| compound | space group | system | theory | remark | result |
|---|---|---|---|---|---|
| hexagonal gallium(III) nitride | #186 | Fe_Ga at the inversion domain boundary with the IDB* structure on the (10$\bar{1}$0) plane, charge 0 | HSE06 on r²SCAN geometries | not checked against measurements | segregation energy (on the site nearest the fault plane, negative if bound) -0.065 eV |
| non-crystalline HfO$_{2}$ with 6.7 surface OH groups per square nanometer | - | reaction O-H* + MoO2Cl2 → O-MoO2Cl* + HCl at a full inhibitor layer of (dimethylamino)trimethylsilane (bound by SiMe3(NMe2) + H* → SiC3H9* + C2H7N; 2.5 per nm²), 1.19 nm² cell | r²SCAN+rVV10 | not checked against measurements; one patch of a glass that a learned potential made | reaction energy (from the separated reactants to the separated products) -0.33 eV |
| amorphous SiO2 with 4.1 OH per nm² | - | C atom (in a molecule with no bond to the surface; bonded to 2 H, O and C) of intact adsorbed SiMe3(OEt), coverage 0.69 per nm² | HSE06 ΔSCF on r²SCAN+rVV10 geometries | not checked against measurements; one small patch, and a learned potential made the glass; the surface is metastable, as it has a lower form | core-level C 1s binding-energy shift (relative to C bonded to 2 H, O and C in gaseous SiMe3(OEt)) -0.05 eV |
| cubic carbon | #227 | F substitutional, net spin 2 μB at charge -1 and 1 μB at charge -2 | DFT-r2SCAN | one charge would lose its carrier to a band; such values missed their lab check | relaxation energy (charge -1, from the geometry of charge -2) 0.09 eV; Huang Rhys factor (charge -1, from the geometry of charge -2) 1.6; effective phonon energy (charge -1, along the -1/-2 configuration coordinate) 58 meV; relaxation energy (charge -2, from the geometry of charge -1) 0.09 eV; Huang Rhys factor (charge -2, from the geometry of charge -1) 1.4; effective phonon energy (charge -2, along the -1/-2 configuration coordinate) 62 meV |